{"formula": "orthorhombic SiC", "sg": "Imm2, orthorhombic", "xc": "GFN1-xTB (tight binding)", "B_0 [GPa]": 183, "measured": "SiC (cubic, F-43m): bulk modulus 225 GPa"}
{"formula": "trigonal ZnCd2S3", "sg": "P3m1, trigonal", "xc": "MACE-MPA-0 (machine-learned potential)", "B_0 [GPa]": 54}
{"formula": "trigonal AlScCu2O4", "sg": "P-3m1, trigonal", "xc": "DFT-PBEsol", "remark": "doubtful", "B_0 [GPa]": 160}
{"formula": "cubic NiSi2", "sg": "Fm-3m, cubic", "xc": "DFT (LDA)", "B_0 [GPa]": 167}